DFT results

Q: What does PBEsol on HSE06 geometries give for Hf-site vanadium in monoclinic hafnium oxide (charge -1, spin 1, about C1 symmetry, nucleus: V with 7 O at 2.02 to 2.30 Å, part of the defect and with the most spin)?
A: The net unpaired spin inside the atomic Voronoi polyhedron is 1.832 electrons.

Task: estimate the DD-PBE0 on HSE06 geometries result for P on Si's site next to vanadium (V, which isn't a vacancy) on Si's site in 4H-SiC (P63mc) (4H polytype, charge +1, spin 1/2, on the quasi-cubic site of Si and the quasi-cubic site of Si, about C1 symmetry, nucleus: V with 4 C at 1.95 to 2.00 Å, part of the defect and with the most spin).
Answer: net unpaired spin inside the atomic Voronoi polyhedron 0.980 electrons

Q: What does r²SCAN on HSE06 geometries give for a defect pair of O-site C and Hf-site Ga (CO–GaHf) in ordered Hf₀.₅Zr₀.₅O₂ (Pc, #7) (polar orthorhombic phase, Hf and Zr in alternate (001) planes, charge 0, spin 1/2, on the O site with 2 Hf and 1 Zr at a mean 2.11 Å, about C1 symmetry, nucleus: C with 1 O at 1.44 Å, 1 Ga at 1.90 Å and 1 Zr at 2.31 Å, part of the defect and with the most spin) (remark: this charge is never the stable one)?
A: The net unpaired spin inside the atomic Voronoi polyhedron is 0.757 electrons.

Q: What does r²SCAN on HSE06 geometries give for La-site Cr (CrLa) in hexagonal lanthanum oxide (P-3m1, #164) (charge -1, spin 2, about C1 symmetry, nucleus: La with 7 O at 2.34 to 2.77 Å, 4.03 Å from the atom with the most spin)?
A: The net unpaired spin inside the atomic Voronoi polyhedron is 0.006 electrons.

Task: estimate the PBEsol on HSE06 geometries result for Ca on Al's site next to Ca on Al's site in wurtzite AlN (P63mc) (charge +1, spin 3/2, about C1 symmetry, nucleus: Al with 4 N at 1.85 to 1.90 Å, 3.54 Å from the atom with the most spin) (remark: the ground state is unsure).
Answer: net unpaired spin inside the atomic Voronoi polyhedron -0.003 electrons

Task: estimate the r²SCAN on HSE06 geometries result for a defect pair of Ga-site Si and a Ga vacancy (SiGa–VGa) in zinc-blende gallium phosphide (charge +1, spin 3/2, about Cs symmetry, nucleus: P with 3 Ga at 2.34 to 2.37 Å, 3.92 Å from the atom with the most spin, mean of 2 alike) (remark: the ground state is unsure).
Answer: net unpaired spin inside the atomic Voronoi polyhedron 0.578 electrons

Q: What does DD-PBE0 on HSE06 geometries give for a defect pair of Bi on a lattice site and Te on a lattice site (BiSi–TeSi) in diamond cubic silicon (charge 0, spin 1/2, about C3v symmetry, nucleus: Si with 4 Si at 2.36 Å, 4.48 Å from the atom with the most spin, mean of 3 alike, the lower in isotropic coupling's size of 2 such) (remark: probably depends on the cell's size)?
A: The net unpaired spin inside the atomic Voronoi polyhedron is 0.002 electrons.

Task: estimate the PBEsol on HSE06 geometries result for a defect pair of a F interstitial and an O interstitial (Fᵢ–Oᵢ) in zinc-blende Si₀.₅Ge₀.₅ (an ordered alloy, charge 0, spin 1/2, about Cs symmetry, nucleus: Ge with 4 Si at 2.40 Å, 3.83 Å from the atom with the most spin) (remark: this charge is never the stable one; sensitive to the k-mesh).
Answer: net unpaired spin inside the atomic Voronoi polyhedron 0.036 electrons

Q: What does DD-PBE0 on HSE06 geometries give for Cl on O's site next to Nb on Zr's site in monoclinic ZrO2 (P21/c) (charge +1, spin 1/2, on the O site with 3 Zr at a mean 2.09 Å, about C1 symmetry, nucleus: Zr with 7 O at 2.05 to 2.26 Å, 3.48 Å from the atom with the most spin)?
A: The net unpaired spin inside the atomic Voronoi polyhedron is 0.005 electrons.

Task: estimate the r²SCAN on HSE06 geometries result for a defect pair of Sn-site Al and Sn-site Ta (AlSn–TaSn) in cassiterite (tin dioxide) (charge +1, spin 1/2, about Cs symmetry, nucleus: Sn with 6 O at 2.07 to 2.08 Å, 4.6 Å from the atom with the most spin).
Answer: net unpaired spin inside the atomic Voronoi polyhedron -0.001 electrons

Q: What does r²SCAN on HSE06 geometries give for a defect pair of Al-site Hf and Al-site Zr (HfAl–ZrAl) in α-alumina (charge +1, spin 1/2, about C3 symmetry, nucleus: O with 3 Al at 1.84 to 1.99 Å and 1 Zr at 2.02 Å, 2.02 Å from the atom with the most spin, mean of 3 alike)?
A: The net unpaired spin inside the atomic Voronoi polyhedron is 0.021 electrons.

Q: What does HSE06 hybrid DFT give for P on N's site next to P on N's site in wurtzite GaN (P63mc) (charge +1, spin 1/2, about Cs symmetry, nucleus: P with 4 Ga at 2.23 to 2.29 Å, part of the defect and with the most spin, mean of 2 alike) (remark: this charge is never the stable one)?
A: The net unpaired spin inside the atomic Voronoi polyhedron is 0.284 electrons, the s-projected spin magnetization within the atom's PAW sphere is 0.011 electrons, the p contribution to the site's PAW-sphere spin magnetisation is 0.181 electrons and the d-orbital spin population in the atom's PAW sphere is 0.004 electrons.